Formula & Case & Method & Remark & Result \\
\hline
oxygen-vacancy–selenium complex near the amorphous SiO$_{2}$/amorphous InGaZnO$_{4}$ interface (model no. 2) & z = 1.2 Å into amorphous InGaZnO$_{4}$, with z = 0 at interface 1 & HSE06 & one site in one model; a metastable level; includes a wider rearrangement of the stack; this method missed its lab check & (+1/0) charge transition level above the VBM of amorphous InGaZnO$_{4}$ 1.24 eV \\
V_O–S complex near the a-Al$_{2}$O$_{3}$/a-InGaZnO$_{4}$ interface & z = 5.1 Å into amorphous Al$_{2}$O$_{3}$, with z = 0 at interface 1 & TASK & one site in one model; a metastable level in HSE06; the same calculation in HSE06 missed its lab check & (+2/+1) charge transition level above the VBM of amorphous InGaZnO$_{4}$ 1.22 eV; (+1/0) charge transition level above the VBM of amorphous InGaZnO$_{4}$ 0.30 eV \\